First-principles data

The N_O–C_O complex in m-hafnium oxide (most favourable atomic arrangement for each defect charge) was studied in DFT-r2SCAN (remark: not checked against measurements), where its trace of the relaxation volume tensor for q = +2, E_F at the VBM equals 1.6 Å³ and its relaxation volume for q = +2, E_F at the CBM equals 3.4 Å³.
Within DFT-PBEsol, Y_Au in gold (Au) (space group Fm-3m) (remark: this method missed its lab check) is found to have a trace of the relaxation volume tensor of 7.8 Å³, a slope of the defect formation energy versus biaxial strain in the (111) plane (tensile positive) of -53 meV/% and a strain derivative of the defect formation energy under uniaxial tension along [100] of -6 meV/%.
Within DFT-r2SCAN, the O_i–W_In complex in IGZO (InGaZnO4) (space group P2/m) (cation-ordered cell, minimum-energy defect configuration for every charge state) (remark: not checked against measurements) is found to have a trace of the relaxation volume tensor for q = +3, E_F at the VBM of 15.6 Å³, a relaxation volume for q = +3, E_F at the CBM of 25.1 Å³, a biaxial strain coefficient of the formation energy ((001) plane, tensile strain positive) in charge state +3, Fermi energy at the valence-band maximum of 201 meV/% and a linear coefficient of E_f(ε) for uniaxial stress in the [100] direction, ε > 0 in tension, charge state +3, ε_F at the VBM of -11 meV/%.
Ti_i in 4H-silicon carbide (most favourable atomic arrangement for each defect charge) was studied in DFT-HSE06 (remark: the spin is unsure; not checked against measurements), where its defect relaxation volume for q = 0 equals 12.4 Å³, its strain derivative of the formation energy in charge state 0 under tensile biaxial strain in the (001) plane equals -470 meV/%, its minimum ∂E_form/∂ε over orientations, uniaxial tension along [100] with lateral relaxation, charge state 0 equals -240 meV/% and its highest slope of formation energy vs. tensile strain among defect orientations, uniaxial stress along [100], charge 0 equals -159 meV/%.
Within RPBE, V_Si in CaF2-type nickel disilicide (remark: not checked against measurements) is found to have a trace of the relaxation volume tensor of -8.2 Å³, a slope of the defect formation energy versus biaxial strain in the (001) plane (tensile positive) of 41 meV/% and a strain derivative of the defect formation energy under uniaxial tension along [100] of 12 meV/%.
Within DFT-r2SCAN, Ti_i in wurtzite gallium nitride (most favourable atomic arrangement for each defect charge) (remark: not checked against measurements) is found to have a trace of the relaxation volume tensor for q = +2, E_F at the VBM of 15.3 Å³, a relaxation volume for q = +2, E_F at the CBM of 26.7 Å³, a biaxial strain coefficient of the formation energy ((001) plane, tensile strain positive) in charge state +2, Fermi energy at the valence-band maximum of -399 meV/% and a linear coefficient of E_f(ε) for uniaxial stress in the [100] direction, ε > 0 in tension, charge state +2, ε_F at the VBM of -135 meV/%.
Rh_Si in rhodium silicide (RhSi) (space group Pnma) was studied in DFT-r2SCAN, where its point-defect relaxation volume from a 96-site supercell calculation equals 4.2 Å³ and its Q_Bader(Rh), antisite equals -0.48 e.
Within DFT-r2SCAN, off-center P on the Mo site in molybdenum disilicide (MoSi2) (space group I4/mmm) is found to have a point-defect relaxation volume from a 225-site supercell calculation of 7.0 Å³, a distance from the point-defect atom to the closest silicon atom of 2.27 Å, a Δr(P), displacement of the defect atom from the site centre of 0.73 Å and a QTAIM charge of the P defect atom of -1.43 e.
The V_O–N_O complex in cubic yttrium oxide (space group Ia-3) (in the most stable geometry along its diffusion pathway) was studied in DFT-HSE06 (remark: a rival form or path lies close; not checked against measurements), where its trace of the relaxation volume tensor for q = +1, E_F at the VBM equals 4.3 Å³ and its relaxation volume for q = +1, E_F at the CBM equals 9.0 Å³.
Within DFT-r2SCAN, Al on Zr's site in Al3Zr (space group Pm-3m) is found to have a point-defect relaxation volume from a 108-site supercell calculation of -1.1 Å³ and a Q_Bader(Al), antisite of 0.13 e.
The P_Ge–P_Ge complex in diamond-cubic germanium (space group Fd-3m) (most favourable atomic arrangement for each defect charge) was studied in DD-r²SCAN, where its defect relaxation volume for q = 0 equals -0.7 Å³, its strain derivative of the formation energy in charge state 0 under tensile biaxial strain in the (001) plane equals 4 meV/%, its minimum ∂E_form/∂ε over orientations, uniaxial tension along [110] with lateral relaxation, charge state 0 equals -64 meV/% and its highest slope of formation energy vs. tensile strain among defect orientations, uniaxial stress along [110], charge 0 equals 68 meV/%.
Within DFT-r2SCAN, P_i in sinoite (disilicon dinitride oxide) (in the most stable geometry along its diffusion pathway) (remark: not checked against measurements) is found to have a trace of the relaxation volume tensor for q = -1, E_F at the VBM of 13.6 Å³ and a relaxation volume for q = -1, E_F at the CBM of 3.0 Å³.